Calculated properties

Compound  Case  Theory  Remark  Energy of the segregated solute minus that of the solute on a substitutional site in bulk NiSi [eV]
NiSi (MnP-type), (110) twin boundary, Cl on Ni site  replacing nickel 1.9 Å from the grain-boundary plane, one solute atom for every 0.68 nm²  r²SCAN  not checked against measurements  -0.57